Simulation summary

1. m-phase ZrO2 (space group P21/c) with 12.5% Ge on the cation sublattice in a clustered, adjacent-site configuration, no applied stress or strain, modeled with a Zr28Ge4O64 cell: r2SCAN+rVV10 (remark: not checked against measurements; the monoclinic phase is strongly distorted) mean electronic dielectric constant 4.82